Simulation summary

r2SCAN run on Al4Zn4La3 [Immm, orthorhombic] finished: elastic constant C44 = 53.9 GPa, elastic constant C55 = 55.6 GPa, elastic constant C66 = 43.5 GPa
r2SCAN run on SnCuTi [P63mc, hexagonal] finished: elastic constant C11 = 217 GPa, elastic constant C12 = 98.5 GPa, elastic constant C13 = 71.2 GPa, elastic constant C33 = 102 GPa, elastic constant C44 = 68.3 GPa
r2SCAN+U+rVV10 shifted to the HSE06 gap run on NiCa3Cl8 [R-3m, rhombohedral] finished: refractive index n (λ → ∞) = 1.72, electronic dielectric constant = 2.95, refractive index at 589 nm = 1.74, long-wavelength Δn = 0.043, birefringence at a wavelength of 589 nm = 0.047, Abbe number = 41
r2SCAN run on Ni4Co25 [I-43m, cubic] finished: Co 3d PDOS at E_F (states/eV/Co atom) = 0.80, Ni 3d PDOS at E_F (states/eV/Ni atom) = 1.33
r2SCAN run on IrCoMnSi [F-43m, cubic] finished: volume magnetization μ_0M = 1.18 T, spin polarization at the Fermi level = 100 %
r2SCAN run on Ta2CaLi2O7 [I4/mmm, tetragonal] finished: elastic constant C11 = 381 GPa, elastic constant C12 = 81.4 GPa, elastic constant C13 = 66.5 GPa, elastic constant C33 = 109 GPa, elastic constant C44 = 81.4 GPa, elastic constant C66 = 85.4 GPa
r2SCAN+U run on CrCaSiO5 [C2/c, monoclinic] finished: nearest-neighbour Si–O distance = 1.63 Å, nearest-neighbour Cr–O distance = 1.79 Å, nearest-neighbour Ca–O distance = 2.35 Å
r2SCAN+SOC run on Mg2NaCsSb2 [P4mm, tetragonal] finished: valence-band spin splitting = 0.00 meV, conduction-band spin splitting = 0.00 meV, spin-splitting coefficient α for conduction electrons = 0.11 eV Å
r2SCAN+U run on U2KRb2O7 [Cmcm, orthorhombic] finished: splitting between the top valence band and the next same-spin band = 0.00 eV, E_VBM − E_VBM(opposite spin) = 0.91 eV
r2SCAN run on TaCa2N3 [Cmce, orthorhombic] finished: atomization energy per atom with SOC = 5.71 eV atom⁻¹
r2SCAN run on Cu4BaAs2 [Cmmm, orthorhombic] finished: abs. cross section per particle volume (small sphere in water, 400–700 nm) = 16 μm²/μm³, abs. cross section per particle volume (small sphere in water, 700–1350 nm) = 13 μm²/μm³
r2SCAN run on NiRbIO6 [P312, trigonal] finished: EFG tensor eigenvalue V_zz for Rb = -8.69 ×10²¹ V/m², EFG asymmetry (Rb) = 0.00, magnitude of the Rb quadrupole coupling constant = 28.0 MHz, highest-frequency Rb NQR line = 14.0 MHz, EFG tensor eigenvalue V_zz for Ni = 1.64 ×10²¹ V/m², EFG asymmetry (Ni) = 0.00